DFT results

crystal & system & method & bond length from Bi to the ligand's ring N [Å] & bond length from Bi to hydroxide [Å] & shortest bond length from Bi to water [Å] & longest bond length from Bi to water [Å] \\
\hline
aqueous [Bi(C3H4N2)(OH)(H2O)5]²⁺ & distorted pentagonal bipyramidal, singlet, ligand bound by 1 ring N, protonated at ring N; ligand, in any protonation state: imidazole & B3LYP-D4/C-PCM with no outer waters & 2.395 & 2.140 & 2.509 & 2.820 \\